compound, case, functional, Hf(central)–N(leaving) Wiberg index, IAO charge on the central Hf atom [e], IAO charge q(N) of the leaving atom [e]
intermediate in the aqueous cleavage of the Hf-N bond of HfF3-NHHf(OH)3 (a cluster model of the oxidised surface of a nitride of Hf) by HCl, "3 further explicit waters, etchant at 1 mol/L, its parts already together, a path on which the metal first binds the new group; at this point: with the bond whole and a new group other than water on the metal", ωB97M-V/SMD//B3LYP-D4, 0.49, 1.74, -0.98